## Ruddlesden-Popper Sr₂TiO₄
r²SCAN+U results
ρ: 5.00 g/cc
decomposition energy ΔE_d (compound minus competing phases): -11 meV per atom
lab value: density 4.7 g/cm³

## TmCoIrB₂ (space group No. 43)
PBE results
remark: 4f moments left out
net magnetic moment μ: 0.0 μ_B/atom

## Zn₃FeN₃ (space group No. 6)
r2SCAN results
largest atomic magnetic moment: 3.44 μB
spontaneous magnetization: 0.00 T
energy of the lowest non-ferromagnetic order relative to the ferromagnetic state: -239 meV per magnetic atom

## Gd5Pt2In4 (space group Pbam)
r2SCAN results
remark: the magnetic order is undecided
net magnetic moment μ: 0.7 μ_B/atom

## L12 Co₃Pt
PBE results
largest atomic magnetic moment: 1.84 μB
spontaneous magnetization: 1.35 T
abs((N_↑ − N_↓)/(N_↑ + N_↓)) at E_F: 77 %
energy of the lowest non-ferromagnetic order relative to the ferromagnetic state: 135 meV per magnetic atom
lab value: Co3Pt (phase not stated): saturation magnetisation 1.382 T

## La₂Pt₃Bi (space group No. 166)
PBE results
V/N: 22 Å³/atom

## ZnIn2S4 (space group Imma)
r²SCAN+rVV10 results
ρ: 4.68 g/cc
decomposition energy ΔE_d (compound minus competing phases): 64 meV per atom
E_coh per atom: 3.53 eV/atom
lab value: ZnIn2S4 (layered hexagonal): density 4.38 g/cm³

## LaNi2Rh3H6 (space group P3m1)
r2SCAN results
ΔH_f: -0.3 eV/atom

## GdBrCl (space group No. 160), U: 5, valence: 3
r²SCAN+U, with Gd³⁺ and U = 5 eV results
E_g (r2SCAN+U, 4f electrons included): 0.88 eV

## TlHgF₂ (space group No. 129)
r²SCAN+rVV10 results
net magnetic moment μ: 0.0 μ_B/atom

## RbLaIrO6 (space group F-43m)
PBE results
net magnetic moment μ: 0.0 μ_B/atom

## LiPtIn₂ (space group No. 225)
PBE results
ρ: 9.87 g/cc
decomposition energy ΔE_d (compound minus competing phases): -22 meV per atom
E_coh per atom: 3.44 eV/atom
density of states at the Fermi level: 0.25 per eV per atom